vacuum-separated Hf$_{0.5}$Zr$_{0.5}$O$_2$ (001) slab containing 6 cation layers and constructed from the monoclinic structure (space group P21/c), Hf and Zr in alternate planes, 2×1 cell, bare, doped with 1 Ce for Hf per 53 Å² cell, dopants in the outermost cation layer at the face with the lower vacuum level before doping by PBEsol on r²SCAN+rVV10 geometries (remark: not checked against measurements) => E$_{sol}$ per Ce (fluorite CeO$_2$ → monoclinic HfO$_2$) -0.305 eV per Ce, doping-induced shift in the vacuum-level offset (high-E$_{vac}$ side minus low-E$_{vac}$ side, as assigned before doping) 0.60 eV